Calculated properties

LaAg2Zn5 (Immm, orthorhombic) by r²SCAN → N(E_F) 0.46 per eV per atom
Mn4FeNi15 (P4/mmm) by r²SCAN → shortest Fe–Ni bond length 2.47 angstrom, nearest-neighbour Ni–Ni distance 2.47 angstrom, shortest Mn–Ni bond length 2.50 angstrom
Cs3Na(CO3)2 (P-3m1, trigonal) by HSE06 → calculated direct band gap 5.14 eV, calculated E_gap with SO coupling 5.14 eV
C10H16Ga2 (P21/c, monoclinic) by r2SCAN+rVV10 → calculated VBM–CBM gap 3.59 eV
Au3Ge (I4/mmm, tetragonal) by r²SCAN → G-modulus 10.1 GPa, Young's modulus (Y) 29.5 GPa, Poisson's ratio ν 0.46, theoretical density 15.6 g/cm3, bulk modulus B 126 GPa, universal anisotropy factor A_U 4.3
C15H10ClNO (P-1, triclinic) by r2SCAN+rVV10 → hole effective mass at 8° from [11−1] 1.7 m0, effective hole mass along a direction 25 degrees from the crystallographic b axis 18 m0
Zr12Zn3Al (P4/mmm, tetragonal) by r²SCAN → average Zr Bader charge 0.46 e, average Zn Bader charge -1.39 e, average Al Bader charge -1.28 e
Au2In (I4/mmm, tetragonal) by r²SCAN → elastic tensor component C11 97.9 GPa, elastic tensor component C12 78.8 GPa, elastic tensor component C13 95.3 GPa, elastic tensor component C33 242 GPa, elastic tensor component C44 16.1 GPa, elastic tensor component C66 0.9 GPa